compound	symmetry	system	method	result
zinc-blende CdTe	F-43m	Na on Cd's site next to interstitial H, charge 0	r2SCAN	Bader charge of Te (mean over 3 atoms 2.8 Å from the defect's centre) -0.71 e; Bader charge of Te (one atom 3.3 Å from the defect's centre) -0.12 e; Bader charge of Cd (mean over 3 atoms 4.5 Å from the defect's centre) 0.56 e; Bader charge of Cd (mean over 2 atoms 4.7 Å from the defect's centre) 0.61 e; Bader charge of Cd (mean over 3 atoms 4.9 Å from the defect's centre) 0.60 e; Bader charge of Te (mean over 3 atoms 5.1 Å from the defect's centre) -0.66 e
CdSe	P63mc, no. 186	tellurium on a selenium site at an I2-type (0001) stacking fault, defect charge of 0	r²SCAN (VASP)	Bader charge of Te (on the site nearest the fault plane) -0.6 e; shortest Te-Cd distance (on the site nearest the fault plane) 2.798 Å; displacement of Te off its site (on the site nearest the fault plane) 0.00 Å; Bader charge of Te (far from the fault) -0.6 e; shortest Te-Cd distance (far from the fault) 2.799 Å; displacement of Te off its site (far from the fault) 0.00 Å